Simulation summary

We ran HSEsol on Sr3Bi2 [R-3c] and found that its computed band gap is 1.03 eV.
We ran r2SCAN on TiBi2Sb [Cmc21] and found that its density of states within about 0.2 eV of the Fermi level is 0.496 states/eV per atom, its shear modulus (Hill average) is 35.26 GPa, its Young's modulus (Hill average) is 89.81 GPa, its Poisson's ratio (Hill average) is 0.273, its longitudinal speed of sound in a polycrystal is 3.432 km/s and its transverse speed of sound in a polycrystal is 1.917 km/s.
When NaYSn2O6 [P4/mmm, #123] (in the NaLaSn2O6 lattice) is calculated with r2SCAN, the mean distance to the nearest neighbour is 2.179 Å and the mean distance from the Y site to its 12 nearest neighbours is 2.714 Å.
When Ir6CdAl5 [Cmmm, #65] is calculated with PET-MAD-S 1.6 (machine-learned potential), the bulk modulus is 211 GPa.